{"compound": "BaMg2Ge2", "space_group": "I4/mmm", "method": "r²SCAN", "ΔEf [eV atom⁻¹]": -0.56}
{"compound": "PbSi4C2Ge3", "space_group": "Imm2", "method": "PBEsol", "ΔEf [eV atom⁻¹]": 0.27}
{"compound": "Rh2AgIn3", "space_group": "P4/mmm", "method": "SOGGA11", "ΔEf [eV atom⁻¹]": -0.26}
{"compound": "HfNb2VN4", "space_group": "P3m1", "method": "r²SCAN", "ΔEf [eV atom⁻¹]": -1.35}
{"compound": "NiCu3", "space_group": "Pm-3m", "method": "PBEsol", "ΔEf [eV atom⁻¹]": 0.02}
{"compound": "YScAg", "space_group": "I4mm", "method": "SevenNet-l3i5 (machine-learned potential)", "ΔEf [eV atom⁻¹]": -0.19}
{"compound": "Na2LiAsSe4", "space_group": "I-4", "method": "r²SCAN", "ΔEf [eV atom⁻¹]": -0.83}
{"compound": "RbZnP", "space_group": "P63/mmc", "method": "MACE-MPA-0 (machine-learned potential)", "ΔEf [eV atom⁻¹]": -0.42}
{"compound": "Ga5Al3N7P", "space_group": "P3m1", "method": "PBEsol", "ΔEf [eV atom⁻¹]": -0.71}
{"compound": "Ga3P2As", "space_group": "C222", "method": "HSE06", "ΔEf [eV atom⁻¹]": -0.49}
{"compound": "Nb3AlC2N2", "space_group": "P3m1", "method": "SG4", "ΔEf [eV atom⁻¹]": -0.42}
{"compound": "Ta5Nb3Pt4", "space_group": "I4mm", "method": "mBEEF", "ΔEf [eV atom⁻¹]": -0.46}
{"compound": "YScPdPt", "space_group": "Amm2", "method": "optB88-vdW", "remark": "doubtful: it includes the strain energy of another functional's geometry", "ΔEf [eV atom⁻¹]": -1.11}
{"compound": "NaSr2InI4Br2", "space_group": "P1", "method": "r2SCAN+D3(BJ)-ATM", "ΔEf [eV atom⁻¹]": -1.86}
{"compound": "Ga9NAs8", "space_group": "P31m", "method": "r2SCAN+rVV10", "ΔEf [eV atom⁻¹]": -0.38}
{"compound": "VGa2F4", "space_group": "I4/mmm", "method": "LDA", "remark": "doubtful: it includes the strain energy of another functional's geometry", "ΔEf [eV atom⁻¹]": -2.16}
{"compound": "BaSr3Au4Sb4", "space_group": "C2/m", "method": "HSE06", "ΔEf [eV atom⁻¹]": -0.99}
{"compound": "NbAl", "space_group": "Cmmm", "method": "RPA@r2SCAN", "ΔEf [eV atom⁻¹]": -0.33}
{"compound": "NiCuAl2", "space_group": "P-6m2", "method": "r2SCAN+rVV10", "ΔEf [eV atom⁻¹]": -0.30}
{"compound": "LaCu4In", "space_group": "F-43m", "method": "SOGGA", "ΔEf [eV atom⁻¹]": -0.22}
{"compound": "AuGaSe2", "space_group": "I-42d", "method": "HSE06", "ΔEf [eV atom⁻¹]": -0.42}
{"compound": "HfTi2O6", "space_group": "C2", "method": "PBEsol", "remark": "doubtful: two programs disagree under PBEsol", "ΔEf [eV atom⁻¹]": -3.19}
{"compound": "CdZn5S4Te2", "space_group": "P3m1", "method": "r²SCAN", "ΔEf [eV atom⁻¹]": -0.74}
{"compound": "SrSnH6", "space_group": "Fm-3m", "method": "PBEsol", "ΔEf [eV atom⁻¹]": 0.07}